Calculated properties

* LuLaO3 in P3m1, (11-20) facet, 5.6 Å film: HSE06 hybrid DFT conduction band minimum below the vacuum level 1.32 eV
* Ni8Fe3 in C2/m: EAM (force field) (remark: without LO-TO splitting) highest-frequency Γ mode without LO–TO splitting 408 cm⁻¹
* In2GaN3 in C2221: HSE06 hybrid DFT calculated largest eigenvalue gap in the neighborhood of the Fermi level 1.147 eV, calculated energy of the lowest unoccupied state relative to the highest occupied state 1.147 eV
* AlGaAu2Ba in I-4m2: HSE06 hybrid DFT DOS near EF (about ±0.2 eV) 0.456 states/eV per atom